DFT-r2SCAN run on intermetallic MgNb2Rh3 (space group P4/mmm), (110)-oriented surface, 4.1 Å thick layer finished: E_surf = 2.0 J/m2
DFT-r2SCAN run on C54 TiGe2 (space group Fddd), (110)-oriented surface, 6.5 Å thick layer finished: E_surf = 1.3 J/m2
r²SCAN+D4 run on Sr2Bi2O2Te3 (space group C2/m), (010)-oriented surface, 6.4 Å thick layer finished: E_surf = 0.8 J/m2
vdW-DF-C09 run on B5SbAs4 (space group R3m), (11-20)-oriented surface, 3.4 Å thick layer (remark: doubtful: it includes the strain energy of another functional's geometry) finished: E_surf = 1.3 J/m2
PET-OMat-S (machine-learned potential) run on intermetallic YRuSn2 (space group Cmcm), (001)-oriented surface, 7.4 Å thick layer finished: E_surf = 1.1 J/m2
r²SCAN+SOC run on intermetallic Ta2Mo (space group C2/m), (100)-oriented surface, 4.0 Å thick layer (remark: doubtful: it includes the strain energy of another functional's geometry) finished: E_surf = 3.1 J/m2
PET-OMat-S (machine-learned potential) run on RuRh3 (space group P63/mmc), (10-10) surface, 9.3 Å film finished: E_surf = 2.2 J/m2
DFT-PBEsol run on strontium lanthanum platinum arsenide (SrLaPt2As2) (space group P-3m1), (11-20)-oriented surface, 6.4 Å thick layer finished: E_surf = 1.2 J/m2
PET-OMAD-S (machine-learned potential) run on barium zirconium palladium antimonide (BaZrPd2Sb2) (space group P-3m1), (11-20)-oriented surface, 6.8 Å thick layer finished: E_surf = 0.9 J/m2
DFT-r2SCAN run on Co3PtNi2 (space group P3m1), (11-20) surface, 3.8 Å film finished: E_surf = 2.2 J/m2
MACE-MPA-0 (machine-learned potential) run on Ti6CoCu5 (space group Cmm2), (010) surface, 6.5 Å film finished: E_surf = 1.6 J/m2
DFT-PBEsol run on Ti6NO2 (space group P-31m), (11-20)-oriented surface, 7.7 Å thick layer finished: E_surf = 2.8 J/m2
DFT-HSE06 run on intermetallic Sr2PtAl (space group R3m), (11-20)-oriented surface, 8.7 Å thick layer (remark: doubtful: it includes the strain energy of another functional's geometry) finished: E_surf = 0.6 J/m2
r²SCAN+rVV10 run on K2PtCl6-type K2TiCl6, (111)-oriented surface, 11.2 Å thick layer finished: E_surf = 0.2 J/m2
DFT (LDA) run on intermetallic Ag8Cu (space group P-31m), (0001)-oriented surface, 13.9 Å thick layer (remark: doubtful: it includes the strain energy of another functional's geometry) finished: E_surf = 1.2 J/m2
DFT-HSE06 run on intermetallic SrMg2InSn (space group I4mm), (100)-oriented surface, 11.7 Å thick layer (remark: doubtful: it includes the strain energy of another functional's geometry) finished: E_surf = 0.8 J/m2